crystal, measured, functional, remark, result
4H SiC(10-10)/Fm-3m MgO(100) heterointerface, -, r2SCAN+rVV10 with HSE06 band edges, -, valence band offset ΔEv (positive if lower in MgO) 1.63 eV; conduction band offset ΔEc (positive if lower in MgO) -1.92 eV
R3m Sb2TeSe2(0001)/R3c BaB2O4(11-20) heterointerface, -, r2SCAN+rVV10 with HSE06 band edges, -, valence band offset ΔEv (positive if lower in BaB2O4) 2.22 eV; conduction band offset ΔEc (positive if lower in BaB2O4) -4.00 eV
R-3m CaCN2(01-12)/Fdd2 Ag2O3(010) heterointerface, -, r2SCAN+rVV10 with HSE06 band edges, -, valence band offset ΔEv (positive if lower in Ag2O3) 0.63 eV; conduction band offset ΔEc (positive if lower in Ag2O3) 3.79 eV
R-3m CdCN2(01-12)/P-3m1 CaMg2N2(10-11) heterointerface, -, r2SCAN+rVV10 with HSE06 band edges, -, valence band offset ΔEv (positive if lower in CaMg2N2) -1.48 eV; conduction band offset ΔEc (positive if lower in CaMg2N2) -1.18 eV
Pnma NaMgF3(010)/Fm-3m Mg2Ge(111) heterointerface, -, r2SCAN+rVV10 with HSE06 band edges, -, valence band offset ΔEv (positive if lower in Mg2Ge) -7.64 eV; conduction band offset ΔEc (positive if lower in Mg2Ge) 1.55 eV
P41212 SiO2(101)/P3121 AlAsO4(0001) heterointerface, -, r2SCAN+rVV10 with HSE06 band edges, -, valence band offset ΔEv (positive if lower in AlAsO4) 0.90 eV; conduction band offset ΔEc (positive if lower in AlAsO4) 2.23 eV
Fd-3m La2Zr2O7(110) on F-43m GaP(110), -, r2SCAN+rVV10 with HSE06 band edges, -, valence band offset ΔEv (positive if lower in GaP) -2.64 eV; conduction band offset ΔEc (positive if lower in GaP) 0.69 eV
P63/mmc BN(0001) on R-3m CuAlO2(01-12), -, r2SCAN+rVV10 with HSE06 band edges, -, valence band offset ΔEv (positive if lower in CuAlO2) -1.13 eV; conduction band offset ΔEc (positive if lower in CuAlO2) 0.89 eV
F-43m SiGe(110)/P63/m Si3N4(10-10) heterointerface, -, r2SCAN+rVV10 with HSE06 band edges, -, valence band offset ΔEv (positive if lower in Si3N4) 2.07 eV; conduction band offset ΔEc (positive if lower in Si3N4) -2.71 eV
F-43m InP(110)/R-3 BaSnF6(01-12) heterointerface, -, r2SCAN+rVV10 with HSE06 band edges, -, valence band offset ΔEv (positive if lower in BaSnF6) 4.94 eV; conduction band offset ΔEc (positive if lower in BaSnF6) -1.42 eV
F-43m SiC(110)/R-3m CuGaO2(01-12) heterointerface, -, r2SCAN+rVV10 with HSE06 band edges, -, valence band offset ΔEv (positive if lower in CuGaO2) -0.52 eV; conduction band offset ΔEc (positive if lower in CuGaO2) -0.73 eV
P42/ncm AuBr(001) on P-3m1 SrZn2As2(10-11), -, r2SCAN+rVV10 with HSE06 band edges, -, valence band offset ΔEv (positive if lower in SrZn2As2) -1.99 eV; conduction band offset ΔEc (positive if lower in SrZn2As2) -0.57 eV
R3m InGaZnO4(11-20)/I4mm Pb2ZrTiO6(110) [perovskite (100)] heterointerface, -, r2SCAN+rVV10 with HSE06 band edges, -, valence band offset ΔEv (positive if lower in Pb2ZrTiO6) -0.69 eV
I-42d AgInSe2(110)/I-42d AgAlTe2(110) heterointerface, -, r2SCAN+rVV10, not checked against measurements, valence band offset ΔEv (positive if lower in AgAlTe2) -0.28 eV; conduction band offset ΔEc (positive if lower in AgAlTe2) -1.52 eV
F-43m InP(110)/I-43d Bi4Si3O12(110) heterointerface, -, r2SCAN+rVV10 with HSE06 band edges, -, valence band offset ΔEv (positive if lower in Bi4Si3O12) 1.69 eV
P63mc InN(11-20)/Fm-3m MgO(100) heterointerface, "the interface of MgO with InN: valence band offset = 1.59 eV (in size, MgO(111) on InN, photoemission), conduction band offset = 5.54 eV (in size, MgO(111) on InN, photoemission)", r2SCAN+rVV10 with HSE06 band edges, -, valence band offset ΔEv (positive if lower in MgO) 0.97 eV; conduction band offset ΔEc (positive if lower in MgO) -5.04 eV
"P-4m2 InGaP2(001) [zincblende (100)] on I-42d ZnGeAs2(100), fit 3", -, HSE, not checked against measurements, valence band offset ΔEv (positive if lower in ZnGeAs2) -0.44 eV; conduction band offset ΔEc (positive if lower in ZnGeAs2) 0.30 eV
I-42d CdGeAs2(110)/I-42d CdSnP2(110) heterointerface, -, r2SCAN+rVV10 with HSE06 band edges, not checked against measurements, valence band offset ΔEv (positive if lower in CdSnP2) 0.41 eV; conduction band offset ΔEc (positive if lower in CdSnP2) -0.33 eV
I4/mmm KrF2(101)/Cmc21 Ca3Ti2O7(100) heterointerface, -, r2SCAN+rVV10 with HSE06 band edges, -, valence band offset ΔEv (positive if lower in Ca3Ti2O7) -1.66 eV; conduction band offset ΔEc (positive if lower in Ca3Ti2O7) -1.05 eV
"I-42d ZnSiAs2(100)/P-4m2 AlGaAs2(001) [zincblende (100)] heterointerface, lattice match 4", -, r2SCAN+rVV10, not checked against measurements, valence band offset ΔEv (positive if lower in AlGaAs2) 0.18 eV; conduction band offset ΔEc (positive if lower in AlGaAs2) 0.14 eV
I-42d AgAlS2(110)/I-42d MgGeP2(110) heterointerface, -, r2SCAN+rVV10 with HSE06 band edges, not checked against measurements, valence band offset ΔEv (positive if lower in MgGeP2) -0.88 eV; conduction band offset ΔEc (positive if lower in MgGeP2) 0.23 eV
Pnna GeAsSe(001)/R-3m MgCN2(01-12) heterointerface, -, r2SCAN+rVV10 with HSE06 band edges, -, valence band offset ΔEv (positive if lower in MgCN2) 0.22 eV; conduction band offset ΔEc (positive if lower in MgCN2) -2.53 eV
F-43m InAs(110)/F-43m CuI(110) heterointerface, -, r2SCAN+rVV10 with HSE06 band edges, not checked against measurements, valence band offset ΔEv (positive if lower in CuI) 0.34 eV; conduction band offset ΔEc (positive if lower in CuI) -1.93 eV
F-43m InSb(110)/Pnma LaRhO3(001) heterointerface, -, r2SCAN+rVV10 with HSE06 band edges, -, valence band offset ΔEv (positive if lower in LaRhO3) 0.70 eV; conduction band offset ΔEc (positive if lower in LaRhO3) -1.35 eV